tetragonal ScAsSe (space group I4/mmm) | PBEsol | softest optical mode frequency at q = 0 (negative if unstable): -142.4 cm⁻¹
monoclinic Bi2Ti4O11 (space group C2/m), biaxially strained by +2% in the (001) plane, cell otherwise fixed | r2SCAN | softest optical mode frequency at q = 0 (negative if unstable): -80.16 cm⁻¹
Zr4N3O (space group Cmmm) | PBEsol | softest optical mode frequency at q = 0 (negative if unstable): 162.1 cm⁻¹ | λep: 0.765 | 300 K electron mean free path: 4.467 nm
trigonal Zn2STe (space group P3m1), +3% [11-20] uniaxial strain, lateral dimensions fixed | r2SCAN | softest optical mode frequency at q = 0 (negative if unstable): 37.54 cm⁻¹
tetragonal Au3AgNi2 (space group P4/mmm) | EAM (force field) | softest optical mode frequency at q = 0 (negative if unstable): 50.33 cm⁻¹
tetragonal RhPdZnAl (space group P4mm) | N12 (remark: doubtful: it relaxed to a cell whose proportions differ from the given one's by over 8%) | softest optical mode frequency at q = 0 (negative if unstable): 118.5 cm⁻¹
trigonal RbScGeCl6 (space group P312), -1.5% (10-10) biaxial strain | PBEsol | softest optical mode frequency at q = 0 (negative if unstable): 22.06 cm⁻¹
monoclinic SnHgZn3S3Te2 (space group Cm) | HSE06 | softest optical mode frequency at q = 0 (negative if unstable): 23.12 cm⁻¹